Ba2CuN2(100) surface in I4/mmm, 4.0 Å thick by DFT-r2SCAN => theoretical band gap 0.00 eV
ZrTaAlC(10-10) surface in P6_3mc, 10.9 Å thick by DFT-HSE06 => theoretical band gap 0.00 eV
Sr2Bi2O2S3(010) surface in C2/m, 5.9 Å thick by HISS (remark: doubtful) => theoretical band gap 0.49 eV
Ga4GeSb2Te(100) surface in I-42m, 6.0 Å thick by DFT (LDA) => theoretical band gap 0.27 eV
AlB2P2As, (100) film, about 9 Å thick (on the ordered crystal's own axes), with Sb for the outermost As by DFT-HSE06 => theoretical band gap 0.00 eV
TiVGe in I4/mmm, (001) surface, 13.8 Å film by DFT-HSE06 => theoretical band gap 0.00 eV
In5As4Sb in I-4 by HSE12 => theoretical band gap 0.54 eV
Pb3S2Se in P21/m, (010) surface, 12.0 Å film by DFT-PBEsol => theoretical band gap 0.99 eV